Simulation summary

According to binary-encounter-Bethe (BEB) theory on G0W0 levels//ωB97X-D3(BJ), gaseous MnCl2 (name: manganese dichloride) (remark: not checked against measurements) has a total ionisation cross section σ_ion for 12 eV electrons of 0.0878 Å², a total ionisation cross section σ_ion for 15 eV electrons of 1.59 Å², a total ionisation cross section σ_ion for 20 eV electrons of 4.09 Å², a total ionisation cross section σ_ion for 30 eV electrons of 7.25 Å², a total ionisation cross section σ_ion for 50 eV electrons of 9.72 Å² and a total ionisation cross section σ_ion for 70 eV electrons of 10.2 Å².
At the binary-encounter-Bethe (BEB) theory on G0W0 levels//ωB97X-D3(BJ) level, gaseous InH3(CO) (name: carbonyltrihydridoindium) (remark: not checked against measurements) shows a total ionisation cross section σ_ion for 12 eV electrons of 0.503 Å², a total ionisation cross section σ_ion for 15 eV electrons of 1.51 Å², a total ionisation cross section σ_ion for 20 eV electrons of 3.17 Å², a total ionisation cross section σ_ion for 30 eV electrons of 5.71 Å², a total ionisation cross section σ_ion for 50 eV electrons of 7.91 Å² and a total ionisation cross section σ_ion for 70 eV electrons of 8.45 Å².
According to binary-encounter-Bethe (BEB) theory on G0W0 levels//ωB97X-D3(BJ), gaseous n-C4H10 (name: butane) (remark: not checked against measurements) has a total ionisation cross section σ_ion for 12 eV electrons of 0.0218 Å², a total ionisation cross section σ_ion for 15 eV electrons of 1.13 Å², a total ionisation cross section σ_ion for 20 eV electrons of 3.95 Å², a total ionisation cross section σ_ion for 30 eV electrons of 8.12 Å², a total ionisation cross section σ_ion for 50 eV electrons of 11.5 Å² and a total ionisation cross section σ_ion for 70 eV electrons of 12.1 Å².
According to binary-encounter-Bethe (BEB) theory on G0W0 levels//ωB97X-D3(BJ), gaseous LaBr3 (name: lanthanum tribromide) (remark: not checked against measurements) has a total ionisation cross section σ_ion for 12 eV electrons of 1.34 Å², a total ionisation cross section σ_ion for 15 eV electrons of 5.11 Å², a total ionisation cross section σ_ion for 20 eV electrons of 9.82 Å², a total ionisation cross section σ_ion for 30 eV electrons of 15.1 Å², a total ionisation cross section σ_ion for 50 eV electrons of 18.5 Å² and a total ionisation cross section σ_ion for 70 eV electrons of 18.5 Å².
According to binary-encounter-Bethe (BEB) theory on G0W0 levels//ωB97X-D3(BJ), gaseous S(O)H2 (name: dihydridooxosulfur) (remark: not checked against measurements) has a total ionisation cross section σ_ion for 12 eV electrons of 0.210 Å², a total ionisation cross section σ_ion for 15 eV electrons of 0.737 Å², a total ionisation cross section σ_ion for 20 eV electrons of 1.91 Å², a total ionisation cross section σ_ion for 30 eV electrons of 3.75 Å², a total ionisation cross section σ_ion for 50 eV electrons of 5.38 Å² and a total ionisation cross section σ_ion for 70 eV electrons of 5.80 Å².
At the binary-encounter-Bethe (BEB) theory on G0W0 levels//ωB97X-D3(BJ) level, gaseous SnCl3(SMe) (name: trichloro(methanethiolato)tin) (remark: not checked against measurements) shows a total ionisation cross section σ_ion for 12 eV electrons of 0.387 Å², a total ionisation cross section σ_ion for 15 eV electrons of 3.00 Å², a total ionisation cross section σ_ion for 20 eV electrons of 8.06 Å², a total ionisation cross section σ_ion for 30 eV electrons of 14.8 Å², a total ionisation cross section σ_ion for 50 eV electrons of 19.7 Å² and a total ionisation cross section σ_ion for 70 eV electrons of 20.3 Å².
At the binary-encounter-Bethe (BEB) theory on G0W0 levels//ωB97X-D3(BJ) level, gaseous PtOF (name: fluorooxoplatinum) (remark: not checked against measurements; a ground state's spin is unsure) shows a total ionisation cross section σ_ion for 12 eV electrons of 0.0779 Å², a total ionisation cross section σ_ion for 15 eV electrons of 0.806 Å², a total ionisation cross section σ_ion for 20 eV electrons of 2.59 Å², a total ionisation cross section σ_ion for 30 eV electrons of 5.18 Å², a total ionisation cross section σ_ion for 50 eV electrons of 7.57 Å² and a total ionisation cross section σ_ion for 70 eV electrons of 8.35 Å².
According to binary-encounter-Bethe (BEB) theory on G0W0 levels//ωB97X-D3(BJ), gaseous SiF3(hfac) (name: trifluoro(hexafluoroacetylacetonato)silane) (remark: not checked against measurements) has a total ionisation cross section σ_ion for 12 eV electrons of 0.0551 Å², a total ionisation cross section σ_ion for 15 eV electrons of 0.488 Å², a total ionisation cross section σ_ion for 20 eV electrons of 2.96 Å², a total ionisation cross section σ_ion for 30 eV electrons of 9.77 Å², a total ionisation cross section σ_ion for 50 eV electrons of 17.7 Å² and a total ionisation cross section σ_ion for 70 eV electrons of 21.0 Å².
At the binary-encounter-Bethe (BEB) theory on G0W0 levels//ωB97X-D3(BJ) level, gaseous AsOCl2 (name: dichlorooxoarsenic) (remark: not checked against measurements) shows a total ionisation cross section σ_ion for 12 eV electrons of 0.0854 Å², a total ionisation cross section σ_ion for 15 eV electrons of 1.26 Å², a total ionisation cross section σ_ion for 20 eV electrons of 3.95 Å², a total ionisation cross section σ_ion for 30 eV electrons of 7.66 Å², a total ionisation cross section σ_ion for 50 eV electrons of 10.8 Å² and a total ionisation cross section σ_ion for 70 eV electrons of 11.4 Å².
At the binary-encounter-Bethe (BEB) theory on Hartree-Fock orbitals with an ωB97M-V threshold level, gaseous HfCl3(OtBu) (name: (tert-butoxo)trichlorohafnium) (remark: not checked against measurements) shows a total ionisation cross section σ_ion for 12 eV electrons of 0.229 Å² and a total ionisation cross section σ_ion for 15 eV electrons of 2.01 Å².
At the binary-encounter-Bethe (BEB) theory on G0W0 levels//ωB97X-D3(BJ) level, gaseous SiHClBr2 (name: dibromochlorosilane) (remark: not checked against measurements) shows a total ionisation cross section σ_ion for 12 eV electrons of 0.298 Å², a total ionisation cross section σ_ion for 15 eV electrons of 2.42 Å², a total ionisation cross section σ_ion for 20 eV electrons of 6.30 Å², a total ionisation cross section σ_ion for 30 eV electrons of 11.2 Å², a total ionisation cross section σ_ion for 50 eV electrons of 14.5 Å² and a total ionisation cross section σ_ion for 70 eV electrons of 14.8 Å².
At the binary-encounter-Bethe (BEB) theory on G0W0 levels//ωB97X-D3(BJ) level, gaseous FeOBr2 (name: dibromooxoiron) (remark: not checked against measurements) shows a total ionisation cross section σ_ion for 12 eV electrons of 0.356 Å², a total ionisation cross section σ_ion for 15 eV electrons of 2.15 Å², a total ionisation cross section σ_ion for 20 eV electrons of 5.10 Å², a total ionisation cross section σ_ion for 30 eV electrons of 8.89 Å², a total ionisation cross section σ_ion for 50 eV electrons of 12.0 Å² and a total ionisation cross section σ_ion for 70 eV electrons of 12.6 Å².